Simulation summary

When γ′-AlNi3 is calculated with GGA-PBEsol, the magnetization M is 0.17 μB per atom. When it is measured, the saturation moment per atom is 0.0575 μB (L12).
When ordered Sr0.5Ba0.5HfO3 in P4/mmm, tetragonal is calculated with GGA-PBE, the ΔHf is -3.38 eV/atom.
When a sheet of PbSnO2 (+2% biaxial strain in its plane) is calculated with LAK, the E(ε) − E(0) is 4.710 meV per atom and the avg. in-plane σ2D (tension > 0) is 1.288 N/m.
When CsCl-type NiAl (on the lattice of NiMn) is calculated with GGA-PBE (remark: without LO-TO splitting), the maximum zone-center phonon frequency (no LO-TO splitting) is 268 cm-1.
We ran GGA-PBE on Ba2SbI in P4/mmm, tetragonal (+0.8% biaxial strain in the (001) plane) and found that its electronic DOS in a window of about ±0.2 eV centered on the Fermi energy is 0.151 states/eV per atom, its E(ε) − E(0) is 0.968 meV per atom and its average in-plane normal stress (+ tensile, − compressive) is 0.447 GPa.
We ran PET-OMat-S (machine-learned potential) on TiWAl2Co2 in Pm, monoclinic and found that its cell volume per atom is 13.4 Å³ per atom.
When MoGeSi in I4mm, tetragonal (+1.5% biaxial strain in the (001) plane, other dimensions held) is calculated with GGA-PBEsol, the E(ε) − E(0) is 9.037 meV per atom and the average in-plane normal stress (+ tensile, − compressive) is 6.769 GPa.
When C5Si11 in Pm, monoclinic is calculated with r²SCAN, the theoretical density is 2.686 g/cc, the mean nearest-neighbor separation is 1.901 angstrom, the a-axis length is 6.364 angstrom, the lattice constant b is 3.065 angstrom, the c lattice constant is 11.80 angstrom and the interaxial angle β in the conventional cell is 97.90 deg.
We ran rev-vdW-DF2 on PbSi4C3Ge2 in R3m, rhombohedral and found that its ΔHf is 0.13 eV/atom.
When MgSn5O6 in P3m1 (on the lattice of MgZn5O6) is calculated with GGA-PBE, the electronic DOS in a window of about ±0.4 eV centered on the Fermi energy is 0.275 states/eV per atom.
When ordered Hf0.75Ti0.25W2 in R3m, rhombohedral (+0.8% uniaxial strain along [0001]) is calculated with PET-OMat-S (machine-learned potential), the cell volume per atom is 18.2 Å³ per atom.
We ran GGA-PBE on La2Au3Sb in Pmm2, orthorhombic (+1% biaxial strain in the (001) plane, other dimensions held) and found that its electronic DOS in a window of about ±0.2 eV centered on the Fermi energy is 0.537 states/eV per atom, its E(ε) − E(0) is 2.385 meV per atom and its average in-plane normal stress (+ tensile, − compressive) is 1.490 GPa.